formula  symmetry  method  result
CsTaWN₄  P6₃  DFT-r2SCAN  formation enthalpy -0.88 eV atom⁻¹
RbNaSiO₃  P2₁  DFT-r2SCAN  ion-clamped dielectric constant 2.52; min. optical phonon freq. (Γ point) 60 cm⁻¹; top of the phonon spectrum at Γ with the LO–TO correction applied 1094 cm⁻¹; mean polar phonon frequency 121 cm⁻¹